Simulation summary

rev-vdW-DF2//r2SCAN+rVV10 run on hydroxylated α-cristobalite SiO2(101) with 4.9 single silanols per nm², etch step (*O)2(*S)SiF + H2O(g) → (*O)(*S)SiF(OH) + *OH (H2O breaking the Si-O back bond; S in place of one of the site's O neighbours), 1.63 nm² supercell (remark: r2SCAN+rVV10 missed its lab check on barriers) finished: forward activation barrier starting from the adsorbed reactant = 1.78 eV, apparent activation barrier relative to the separated reactants = 1.18 eV, reverse barrier = 0.78 eV
HSE06-D3(BJ)//r2SCAN+rVV10 run on fully strained Si0.75Ge0.25(001)-(2×1) on the Si lattice, H-covered, in-plane strain −1.0%, reaction Ge2H6(g) + H* → GeH3* + GeH4(g) (exchange with a surface group; the molecule's Ge atom gives one of its own H atoms to the leaving group, and takes the surface's) at a surface Si atom, 2.36 nm² supercell (remark: not checked against measurements; one random arrangement of the alloy; the saddle covers only part of the step) finished: surface reaction barrier from the adsorbed reactant, E_act = 1.75 eV, relative energy of the transition state (zero = separated reactants) = 1.19 eV, reverse activation energy from the adsorbed products = 1.69 eV, overall reaction barrier, maximum energy rise from any state to a subsequent state, including product desorption = 1.75 eV